Computed values

According to r2SCAN+rVV10, a free-standing (100) film of 6 cation layers cut from monoclinic (P21/c) HfO2 (with 2 × (O added as a peroxide) on each face per 27 Å² cell) (remark: the same calculation in HSE06 missed its lab check; the k-mesh can miss a band edge) has a bulk-referenced ionization potential (average of the two surfaces) of 9.35 eV.
According to HSE06 on r2SCAN geometries, an O atom (bonded to 1 Ga and 2 Zn at 1.82 to 1.92 Å) in low-density amorphous InGaZnO$_{4}$ (5.53 g/cm³) (defect-free, quenched sample 6) (remark: such values missed their lab check; a learned potential made the glass) has an oxygen-17 quadrupolar coupling C_Q of -4.66 MHz.
At the PBE0-D3(BJ)//ωB97X-D3(BJ) level, the dissociation of MoH$_{2}$F into MoH$_{2}$ and F in the gas phase (remark: not checked against measurements) shows a BDE(0 K) of 5.06 eV.
At the r2SCAN ΔSCF level, the O atom (of those within 4 Å) whose 1s level changes most at interstitial H (charge -1) in amorphous mixed oxide of indium, gallium and zinc in the atomic proportions 2:1:3 (remark: not checked against measurements; a learned potential made the glass; some sites aren't minima in HSE06; some sites include a lasting rearrangement of the glass; most sites probably have a lower form) shows a 1σ of the O 1s CLS (N = 8 sites) of 0.27 eV.
According to CCSD(T)//ωB97X-D3(BJ), dissociative electron ionisation of an isolated CHClBr$_{2}$ molecule into CClBr$_{2}$⁺, atomic hydrogen and 2 outgoing electrons has a thermodynamic threshold energy at 0 K of 11.87 eV.
According to vdW-DF2, AlMe3 adsorbed on bare cubic TaN(100), distorted (coverage 0.65 per nm², intact) (remark: the thin slab distorts; the surface is metastable, as it has a lower form) has a shortest interfacial Al-N bond, adsorbate Al to substrate N of 1.95 angstrom.
At the B2GP-PLYP-D3(BJ)//ωB97X-D3(BJ) level, the reaction RuH(CO)$_{4}$(g) + e⁻ → Ru(CO)$_{4}$(g) + H⁻(g) (remark: not checked against measurements) shows a thermodynamic threshold energy at 0 K of 1.61 eV.
At the PBEsol ΔSCF on r2SCAN+rVV10 geometries level, a Cl atom (bonded to Zr, and to Mg of the surface; one of 4 alike) of intact adsorbed ZrCl4 on bare MgO(100) surface (coverage 0.71 per nm²) (remark: not checked against measurements; a bond of the surface opens) shows a ΔE$_{B}$(Cl 2p3/2) relative to Zr-bonded Cl in ZrCl$_{4}$ gas of -2.56 eV.